DFT results

monoclinic ZrO₂ in No. 14, aluminum-tantalum pair (Al_{Zr}–Ta_{Zr}), charge -1, spin 1/2, about C1 symmetry, nucleus: Zr with 7 O at 2.04 to 2.28 Å, 3.4 Å from the atom with the most spin by DD-PBE0 on HSE06 geometries (remark: not checked against measurements) => quadrupole coupling eQVzz/h of ⁹¹Zr -20.0 MHz
CF2 adsorbed on bare GaP(110), coverage 0.80 per nm², intact by r2SCAN+rVV10 (remark: a bond of the surface opens) => deformation energy of the surface 1.45 eV, deformation energy of the adsorbate 0.25 eV, interaction energy of the deformed adsorbate and surface -3.10 eV, nonlocal dispersion term of the adsorption energy -0.17 eV, zero-point energy change on adsorption 0.08 eV, highest harmonic wavenumber of the adsorbate 1048 cm-1
amorphous Ga-Zn oxide (Ga:Zn = 5:1), Ga atom (bonded to 4 O; 2.52 Å from the defect) at interstitial H (charge -1; as a hydroxyl; nearest metals Ga at 2.4 Å, Ga at 2.5 Å, Ga at 2.5 Å, Ga at 2.7 Å and Ga at 2.9 Å) by r²SCAN (remark: such values missed their lab check; a learned potential made the glass; metals trap two of the electrons; includes a lasting rearrangement of the glass) => quadrupole coupling C_Q of ⁷¹Ga 22.4 MHz, field-gradient asymmetry η 0.54
B diffusion along the coincidence interface of Cu(111) with bcc Ta(110), 14:10 coincidence cell, rotation angle 10.2°, Ta strained by 3.1% and -2.7% by GGA-PBEsol (remark: the same calculation in r2SCAN missed its lab check; an idealized interface) => activation energy including any defect formation (along [-101]) 1.39 eV, activation energy including any defect formation (along [1-21]) 1.39 eV, activation energy in the easiest direction minus the bulk's 0.42 eV, activation energy in the easiest direction minus the bulk's, plus the segregation energy -1.38 eV
InN (P63mc) with Si on 1.39% of the In sites (4.5×10²⁰ cm⁻³), periodic array of neutral dopants, at the undoped r2SCAN lattice, no spin-orbit coupling by TASK on r2SCAN geometries (remark: not checked against measurements) => shift of the valence band edge on doping (aligned at the host's cores) -0.026 eV, spectral weight kept by the valence band edge 96 %, share of the valence band edge on Si 0.1 %, shift of the conduction band edge on doping (aligned at the host's cores) -0.036 eV, spectral weight kept by the conduction band edge 99 %, share of the conduction band edge on Si 0.4 %
alpha-cristobalite SiO₂ (101) surface carrying 4.9 × 10¹⁴ single silanols/cm², band of the bend of OH bonded to Hf and Si (one mode per cell) at the reacting site after the step O-Hf(NEtMe)(OH)2* + H2O → O-Hf(OH)3* + HNEtMe (earlier: Hf(NEtMe)4 binds at O-H and loses NEtMe as HNEtMe, then H2O replaces the grafted group's NEtMe with OH, releasing HNEtMe (twice)), cell area 1.6 nm² by GGA-PBEsol (remark: such values missed their lab check in r2SCAN+rVV10; the product may have lower forms) => harmonic wavenumber 955 cm-1
interstitial C near the interface of SiO2 on the polar faces of 4H-SiC, 2.1 Å into the amorphous SiO2 from interface 1, the Si face, (0001), of 4H-SiC against SiO2, bonded to 1 O at charge +2, bonded to 1 H + 1 O + 1 Si at charge -1 by HSE (remark: one site in one model; its rebonding leaves an atom further out short of a bond; the defect moves or rebonds away from this site; its depth differs with its charge; this method missed its lab check) => effective correlation energy U (charge +1) -1.23 eV
dissociation of adsorbed CoCl₂ into adsorbed CoCl and Cl on CH₃-precovered Co/Si-terminated CoSi(100) (6.8 CH₃/nm²), surface cell area 1.17 nm² by harmonic transition-state theory on optB88-vdW//rev-vdW-DF2 (remark: the same calculation in rev-vdW-DF2 missed its lab check on clean surfaces' barriers; the barrier may be too high, as the path starts above the reactants' lowest state; the layer rearranges into a higher form than its reference, and a lower one may exist) => log10 of the reaction probability per collision from the gas (300 °C, if the layer doesn't block it) 0.0
HBr adsorbate on the clean (110) surface of niobium, coverage 0.81 per nm², reacted: split into Br (on Nb) and H (on Nb), 1 Br-H bond opened by rev-vdW-DF2 (remark: the same calculation in r2SCAN+rVV10 missed its lab check; other products may be lower) => reactive adsorption energy from the gas (negative if exothermic) -3.62 eV
the reaction Al(CH3)3Cl* → Al(CH3)3* + Cl* on Ni(111) by harmonic transition-state theory on rev-vdW-DF2 (remark: this method missed its lab check on barriers; a bond is so stretched that an adsorbate may be little more than its pieces; further bonds break past the saddle) => log10 of the forward rate constant in s⁻¹ (200 °C) 11.2, log10 of the forward rate constant in s⁻¹ (300 °C) 11.4, log10 of the forward rate constant in s⁻¹ (400 °C) 11.6
O in place of N at the 180° domain wall on (11-20) in wurtzite GaN, the armchair inversion boundary, charge +1, one defect per 114 Å² of wall by PBEsol on r2SCAN+rVV10 geometries (remark: not checked against measurements; uncorrected for its images' field, which can attract the wall) => binding energy to the wall (positive if they attract) 0.163 eV, size of its energy difference between the two domains 0.000 eV
pristine TiN(100), Cl atom (bonded to Ti of the surface) of the adsorbed product of the step AlCl3 → AlCl2* + Cl*, 0.86 nm⁻² coverage by RPBE ΔSCF on r2SCAN+rVV10 geometries (remark: not checked against measurements; the product may have lower forms) => core-level Cl 2p3/2 binding-energy shift (relative to Cl bonded to Al in gaseous AlCl3, after adding the adsorbate-free surface's work function) -5.75 eV
zinc-blende AlP in F-43m, interstitial Pd by r²SCAN (remark: the spin is unsure; a lower state may be missing) => unpaired electrons (charge +1) 1, unpaired electrons (charge 0) 0.0
the reaction Ta(CH3)(NH2)Cl2* → Ta(CH3)Cl2* + NH2* on N-terminated ε-TaN(10-11) by harmonic transition-state theory on rev-vdW-DF2 (remark: this method missed its lab check on barriers) => log10 of the forward rate constant in s⁻¹ (200 °C) 5.3, log10 of the forward rate constant in s⁻¹ (300 °C) 6.8, log10 of the forward rate constant in s⁻¹ (400 °C) 7.8, log10 of the backward rate constant in s⁻¹ (300 °C, per site at unit coverages) 1.4
AlH₂Cl* → AlHCl* + H* on D0₂₃-ZrAl₃(110), Al-terminated by RPBE//rev-vdW-DF2 => activation barrier from the adsorbed reactant 0.34 eV, energy of the transition state relative to the gas-phase reactant -1.35 eV
Ti in P63/mmc, kink in the close-packed steps (A and B in turn) on the (0001) surface, unreconstructed, from the vicinal (-1 3 -2 18) surface with kinks 7.2 Å apart and terraces 9.0 Å wide, mean of the A and B steps, mean over the Ti atoms with 11 neighbours within 3.41 Å by GGA-PBEsol => outward displacement from the bulk site (normal to the vicinal surface) -0.05 Å, mean change in its bond lengths from the bulk -1.4 %, centre of its occupied d states (relative to the Fermi level) -1.25 eV
gas-phase ligand-exchange reaction HfI₄ + TiCl₄ → HfClI₃ + TiCl₃I by ωB97X-D3(BJ) => transition-state entropy at 298 K and 1 bar (relative to the separated reactants, singlet path, step 2 of 2) -160.1 J/(mol K), zero-point contribution to the transition-state enthalpy (relative to the separated reactants, singlet path, step 2 of 2) 1.2 kJ/mol
amorphous Si₂N₂O with 1.7 NH₂/nm², 3.4 OH/nm² and 3.4 NH/nm², after uptake of 0.8 HF/nm², removal of one surface atom as NH3(g), 1.18 nm² surface cell by HSE06//r2SCAN+rVV10 (remark: not checked against measurements; a rebuilt layer, which a real surface needn't reach; an upper bound; one patch of a glass that a learned potential made; the starting surface has a lower form) => removal energy (at the easiest site found, with any ligands taken from the surface) 4.42 eV
gas-phase dissociative ionization e⁻ + Pd(NH2)(hfac) → Pd(hfac)⁺ + NH2 + 2 e⁻, hfac: hexafluoroacetylacetonato by ωB97M-V//ωB97X-D3(BJ) (remark: not checked against measurements) => thermochemical threshold energy at 0 K 10.84 eV
short-circuited HfN(111)/ZnO(0001)/HfN(111) capacitor with a wurtzite film and N-terminated electrodes, 8 cation planes thick, rock-salt HfN strained to fit the film, abrupt single-domain model, at the interface that the polarization points toward by r2SCAN+rVV10 (remark: not checked against measurements; an electrode reconstructed) => areal density of contacts from the film's Zn to the electrode's N 11.1 per nm², shortest length of contacts from the film's Zn to the electrode's N 2.01 Å, mean length of contacts from the film's Zn to the electrode's N 2.01 Å, areal density of contacts from the film's Zn to the electrode's Hf 33.3 per nm², shortest length of contacts from the film's Zn to the electrode's Hf 3.47 Å, mean length of contacts from the film's Zn to the electrode's Hf 3.48 Å
intermediate species in the vapor-phase ligand exchange of MoO₂Br₂ with TiCl₄ producing MoO₂BrCl and TiBrCl₃, singlet, whose only reacting bonds are the old Mo-Br and the new Mo-Cl, off the path by r2SCAN-D4//ωB97X-D3(BJ) (remark: not checked against measurements) => enthalpy at 298 K relative to the separated reactants -4.0 kJ/mol
amorphous oxide of Ga and Zn in the atomic ratio 1:5, Zn atom (with a share of the trapped electrons; neighbours O at 1.96, 1.98 and 2.23 Å; nearest metal Zn at 2.42 Å; 2.22 Å from the defect) at interstitial H (charge -1; as a hydroxyl; nearest metals Zn at 2.2 Å, Zn at 2.3 Å, Zn at 2.3 Å, Zn at 2.4 Å and Zn at 2.5 Å) by HSE06 ΔSCF on r2SCAN geometries (remark: not checked against measurements; a learned potential made the glass; it may ionize in a larger cell; metals trap two of the electrons, and in HSE06 such forms are almost never as stable as charge +1; without the cell's charged background, about 0.2 eV higher per unit of positive charge) => core-level Zn 2p binding-energy shift (relative to its element's mean in the defect-free film) -0.20 eV
AlSb (F-43m) with Cd replacing 3.12% of the Al atoms (5.4×10²⁰ cm⁻³), periodic dopant array, charge state q = 0, cell fixed to the undoped r2SCAN+rVV10 lattice, no SOC by LAK on r2SCAN geometries (remark: the same calculation in HSE06 missed its lab check) => calculated change in the band gap on doping (between the host-like band edges) -0.075 eV
amorphous oxide of In and Ga in the atomic ratio 1:2, In atom (bonded to 6 O; 2.82 Å from the defect) at interstitial H (charge +1; as a hydroxyl; nearest metals Ga at 2.4 Å, In at 2.8 Å, Ga at 2.8 Å, In at 3.0 Å and Ga at 3.1 Å) by LAK on r2SCAN geometries (remark: such values missed their lab check, which had only other elements; a learned potential made the glass) => quadrupole coupling C_Q of ¹¹⁵In 188 MHz
nickel diffusion along the Σ5 (210)[001] symmetric tilt grain boundary in fcc rhodium by RPBE (remark: the same calculation in r2SCAN missed its lab check) => segregation energy from its most stable site in bulk Rh (negative if bound) -0.19 eV
OH-terminated m-HfO₂(1̄11) (terminal OH: 2.3 nm⁻², bridging OH: 2.3 nm⁻²), surface O atom (bonded to H and Hf, and to Hf of the adsorbate; donating an H bond to N; 0.1 Å above the adsorbate-free surface's top heavy atom) beside intact adsorbed Hf(NEt2)4, 0.57 nm⁻² coverage by r2SCAN+rVV10 (remark: at best metastable, as a reacted form is lower) => bond length O-H 0.98 Å, bond length O-Hf 2.06 Å, bond length O-Hf (to the adsorbate) 2.30 Å, hydrogen-bond length from H to its acceptor (donated to N) 1.93 Å
3C-SiC in No. 216, beryllium at the silicon position (Be_{Si}), net spin moment: 2 μB for charge 0, 1 μB for charge -1 by HISS (remark: the spin is unsure; this method missed its lab check) => transition level above valence band (0/-1) 0.66 eV, transition level below conduction band (0/-1) 2.09 eV [experimental value: SiC (phase not stated): defect level above the valence band = 0.42 eV (8e+16 carriers per cm³, for Be, 100 to 400 K, acceptor, electrical measurements), defect level above the valence band = 0.43 eV (for Be, acceptor, first of two levels, thermal activation energy at low concentration)]
amorphous oxide of Ga and Zn in the atomic ratio 1:2, O atom (bonded to 1 Ga and 3 Zn; 3.95 Å from the defect) at interstitial H (charge -1; as a hydroxyl; nearest metals Ga at 2.4 Å, Zn at 2.4 Å, Zn at 2.5 Å, Zn at 2.6 Å and Zn at 2.7 Å) by LAK on r2SCAN geometries (remark: such values missed their lab check; a learned potential made the glass; metals trap two of the electrons, and in HSE06 such forms are almost never as stable as charge +1) => quadrupole coupling C_Q of ¹⁷O 2.09 MHz
the gas-phase dissociation Sb(NEtMe)2(OH)⁺ → Sb(NEtMe)2⁺ + OH by ωB97M-V//ωB97X-D3(BJ) (remark: not checked against measurements) => dissociation energy at 0 K 2.44 eV
otherwise H-covered Si(110), band of the Si-H stretch of SiH bonded to three Si (2 modes per cell) beside the reacting site before the step PH3(g) → PH2* + H* (at two bonded surface atoms (bare Ge and bare Ge)), 1.3 nm² cell by r2SCAN+rVV10 => harmonic wavenumber (intensity-weighted mean) 2141 cm-1, anharmonic wavenumber (Morse estimate) 2061 cm-1, harmonic wavenumber with D in place of H 1540 cm-1
clean NiAl(110), ordered monolayer of the amine C6H7N (R-NH2 → RNH2*, R = phenyl), grafting density 4.33 molecules/nm², 2 per simulation cell by rev-vdW-DF2 (remark: this kind of calculation missed its lab check; such changes were mostly too negative) => change in work function on coating -2.14 eV
amorphous InGaZnO_x (In/Ga/Zn molar ratio 2/1/3), O atom (bonded to 2 In and 1 Ga at 1.83 to 2.13 Å), sample 3, generated by quenching, no defect introduced by r2SCAN with semicore states (remark: such values missed their lab check; a learned potential made the glass) => quadrupole coupling C_Q of ¹⁷O 5.53 MHz